First-principles data

Calculations on the reaction Ni(PF₃)₄(g) + Si₂Cl₆(g) + 3 H₂(g) → NiSi₂(s) + 4 PF₃(g) + 6 HCl(g) with rev-vdW-DF2 (remark: this method missed its lab check, putting depositions too far uphill) yield a free energy of reaction, ΔG_r, at 300 °C and a partial pressure of 1 bar for each gas of 0.42 eV and a free energy of reaction, ΔG_r, at 400 °C and a partial pressure of 1 bar for each gas of -0.34 eV.